Computed values

DFT (r2SCAN) gives Pt8Ni2Fe (space group No. 12) a ρ × λ (worst axis) of 16.4 ×10⁻¹⁶ Ω m² and a current spin polarisation P of 22 %.